Crystal; Case; Method; Remark; ΔBE(In 3d) relative to the In mean in the defect-free film [eV]
amorphous InGaZnO₄ quenched at 270 K/ps; "In atom (with a share of the trapped electrons; neighbours O at 2.02, 2.09 and 2.29 Å; nearest metal Zn at 2.68 Å; 1.43 Å from the defect) at an O vacancy (charge 0; the missing O was bonded to 1 In and 3 Zn; nearest metals In at 1.4 Å, Zn at 1.7 Å, Zn at 2.1 Å, Zn at 2.4 Å and Ga at 3.7 Å)"; LAK ΔSCF on r2SCAN geometries; "not checked against measurements; a learned potential made the glass"; 0.30